First-principles data

AlC4Cs2O12Sc (P-1) / GW (G₀W₀@HSE06) / theoretical band gap 7.56 eV
BiSb3Y4 (Cmmm) / HSE06 / theoretical band gap 0.00 eV
BaBiKTe3 (P2_1/m), at the lattice parameters of BaAgBiTe3 / r2SCAN / theoretical band gap 0.73 eV
GaO6ScY2 (R-3), at the lattice parameters of Y2ScAlO6 / B1WC / theoretical band gap 6.12 eV